- Ta2Sn (P6_3/mmc, #194): HSE06 hybrid DFT formation energy 0.12 eV/atom
- CaAuP (P6_3/mmc, #194): GGA-PBEsol formation energy -0.93 eV/atom
- TaMoGe2Si2 (Amm2): SevenNet-l3i5 (machine-learned potential) formation energy -0.23 eV/atom
- BaSrZn2 (P4/mmm, #123): HSE06 hybrid DFT (remark: doubtful: it includes the strain energy of another functional's geometry) formation energy -0.13 eV/atom